Calculated properties

Task: estimate the HSE06@PBE result for the (11-20) surface plane of ordered AlP0.5As0.5 (No. 160) (17.8 Å film).
Answer: electron affinity (EA) 4.2 eV

Task: estimate the PBE result for a neutral N interstitial in beta-Ge3N4 (P63/m) (28-atom cell, N-rich) (remark: doubtful: it includes the strain energy of another functional's geometry).
Answer: formation energy E_f 3.9 eV

Q: What does SevenNet-l3i5 (machine-learned potential) give for ordered In0.5Ga0.5N (No. 115)?
A: The arithmetic mean of the Voigt and Reuss shear moduli is 65.80 GPa, the Hill-averaged Young's modulus is 171.8 GPa, the ΔE_mix vs. F-43m InN and F-43m GaN is 43.79 meV/atom, the VRH Poisson's ratio is 0.305, the isotropic aggregate V_P is 6.067 km s⁻¹ and the isotropic aggregate V_S is 3.211 km s⁻¹.

Task: estimate the PBE result for tellurium (No. 152) (remark: doubtful: the k-mesh, or the interpolation on it, may be too coarse).
Answer: computed maximum gap around the Fermi energy 0.300 eV and computed HOMO-LUMO energy gap ΔE_HL 0.300 eV
When it is measured, the band gap is 0.33 eV (hexagonal).